Calculated properties

WS2 (tungsten(IV) sulfide) in P63/mmc, No. 194 ((0001) biaxial strain, ε∥ = +2%, ε⊥ = 0) was studied in PBE+D3(BJ), where its energy relative to the unstrained cell equals 12.77 meV/atom and its mean in-plane stress, positive in tension equals 5.638 GPa.

gallium aluminum oxide (Ga3AlO6) in Cm, No. 8 (-2.4% strain applied along the [010] axis) was studied in DFT (PBE), where its energy relative to the unstrained cell equals 5.549 meV/atom and its uniaxial stress, positive in tension equals -6.826 GPa.

titanium(IV) oxide-II in Pbcn, No. 60 (-0.5% strain applied along the [001] axis) was studied in GFN1-xTB (tight binding), where its energy relative to the unstrained cell equals 0.151 meV/atom and its uniaxial stress, positive in tension equals -1.074 GPa.

titanium iridium nickel silicide (Ti2IrNiSi2) in Pmn21, No. 31 (biaxially strained by -1.5% in the (100) plane) was studied in CHGNet 0.3.0 (machine-learned potential), where its energy relative to the unstrained cell equals 1.598 meV/atom and its mean in-plane stress, positive in tension equals -1.324 GPa.

scandium lead tantalum oxide (ScPb2TaO6) in Pmm2, No. 25 ((001) biaxial strain, ε∥ = +2%, ε⊥ = 0) was studied in CHGNet 0.3.0 (machine-learned potential), where its energy relative to the unstrained cell equals 9.928 meV/atom and its mean in-plane stress, positive in tension equals 5.354 GPa.

Within DFT (PBE), barium strontium hafnium oxide (BaSrHf2O6) in P4/mmm, No. 123 (biaxially strained by +0.8% in the (001) plane) is found to have an energy relative to the unstrained cell of 1.888 meV/atom and a mean in-plane stress, positive in tension of 2.825 GPa.

lanthanum nickel oxide (La2NiO4) in Fmmm, No. 69 (strained +1.5% in shear between [110] and [001]) was studied in PET-OMat-S (machine-learned potential), where its energy relative to the unstrained cell equals 0.618 meV/atom and its shear stress equals 0.975 GPa.

tetragonal BaTiO3 in P4mm (+1% biaxial strain in the (100) plane) was studied in WC, where its energy relative to the unstrained cell equals 1.956 meV/atom and its mean in-plane stress, positive in tension equals 2.365 GPa.